DFT results

When trigonal Sn2SiS3Se3 (P3m1) is calculated with HSE06+D3(BJ), the elastic stiffness constant C13 is 14.79 GPa, the elastic stiffness constant C33 is 42.21 GPa, the elastic stiffness constant C44 is 14.01 GPa and the Hill-averaged Poisson ratio is 0.240.
When hexagonal SrLiSb (P-6m2) is calculated with HISS+SOC, the elastic stiffness constant C13 is 7.71 GPa, the elastic stiffness constant C33 is 75.76 GPa, the elastic stiffness constant C44 is 15.54 GPa, the Hill-averaged Poisson ratio is 0.211, the longitudinal wave speed c_L in a polycrystal is 4.006 km/s and the polycrystalline transverse sound velocity is 2.424 km/s.
When trigonal MgTlAsCl6 (P312) is calculated with DFT (LDA), the elastic stiffness constant C13 is 20.42 GPa, the elastic stiffness constant C33 is 18.66 GPa, the elastic stiffness constant C44 is 11.89 GPa, the Hill-averaged Poisson ratio is 0.350, the longitudinal wave speed c_L in a polycrystal is 3.071 km/s and the polycrystalline transverse sound velocity is 1.476 km/s.
We ran DFT-PBEsol on tetragonal Zr2MoAg (P4/mmm) and found that its elastic stiffness constant C13 is 106.3 GPa, its elastic stiffness constant C33 is 148.2 GPa, its elastic stiffness constant C44 is 31.47 GPa, its direction-averaged Drude plasma frequency is 4.707 eV, its unscreened plasma energy in the basal plane is 4.487 eV and its c-axis Drude plasma frequency is 5.119 eV.
When tetragonal EuRhGa (P4/nmm) is calculated with DFT-r2SCAN, the elastic stiffness constant C13 is 30.81 GPa, the elastic stiffness constant C33 is 72.25 GPa, the elastic stiffness constant C44 is 20.95 GPa, the largest single-site spin moment (m_max) is 6.883 μ_B, the Hill-averaged Poisson ratio is 0.267 and the longitudinal wave speed c_L in a polycrystal is 3.387 km/s.
When rhombohedral LiLuTe2 (R-3m) is calculated with DFT-PBEsol, the elastic stiffness constant C13 is 20.08 GPa, the elastic stiffness constant C33 is 58.82 GPa, the elastic stiffness constant C44 is 20.68 GPa, the Hill-averaged Poisson ratio is 0.234, the longitudinal wave speed c_L in a polycrystal is 3.178 km/s and the polycrystalline transverse sound velocity is 1.872 km/s.
We ran DFT-PBEsol on InCoF6 (R-3) and found that its elastic stiffness constant C13 is 22.96 GPa, its elastic stiffness constant C33 is 80.87 GPa, its elastic stiffness constant C44 is 41.90 GPa, its largest single-site spin moment (m_max) is 3.087 μ_B, its Hill-averaged Poisson ratio is 0.097 and its longitudinal wave speed c_L in a polycrystal is 3.637 km/s.
When hexagonal LuNbN2 (P63/mmc) is calculated with DFT-HSE06, the elastic stiffness constant C13 is 127.1 GPa, the elastic stiffness constant C33 is 569.5 GPa, the elastic stiffness constant C44 is 196.1 GPa, the Hill-averaged Poisson ratio is 0.207, the longitudinal wave speed c_L in a polycrystal is 7.044 km/s and the polycrystalline transverse sound velocity is 4.283 km/s.
We ran DFT-HSE06 on tetragonal Pd2InAl (P4/mmm) and found that its elastic stiffness constant C13 is 116.5 GPa, its elastic stiffness constant C33 is 184.0 GPa, its elastic stiffness constant C44 is 62.12 GPa, its Hill-averaged Poisson ratio is 0.346, its longitudinal wave speed c_L in a polycrystal is 4.705 km/s and its polycrystalline transverse sound velocity is 2.281 km/s.
When rhombohedral BaInPdCd (R3m) is calculated with DFT-HSE06, the elastic stiffness constant C13 is 21.07 GPa, the elastic stiffness constant C33 is 46.76 GPa, the elastic stiffness constant C44 is 15.64 GPa, the Hill-averaged Poisson ratio is 0.304, the longitudinal wave speed c_L in a polycrystal is 3.106 km/s and the polycrystalline transverse sound velocity is 1.648 km/s.
We ran DFT-PBEsol on hexagonal RbBeAs (P-6m2) and found that its elastic stiffness constant C13 is 7.43 GPa, its elastic stiffness constant C33 is 72.07 GPa, its elastic stiffness constant C44 is 18.17 GPa, its Hill-averaged Poisson ratio is 0.204, its longitudinal wave speed c_L in a polycrystal is 4.522 km/s and its polycrystalline transverse sound velocity is 2.757 km/s.
We ran DFT-PBEsol on tetragonal Cd2MgSTe2 (I-4m2) and found that its elastic stiffness constant C13 is 38.79 GPa, its elastic stiffness constant C33 is 54.48 GPa, its elastic stiffness constant C44 is 17.47 GPa, its Hill-averaged Poisson ratio is 0.362, its longitudinal wave speed c_L in a polycrystal is 3.584 km/s and its polycrystalline transverse sound velocity is 1.664 km/s.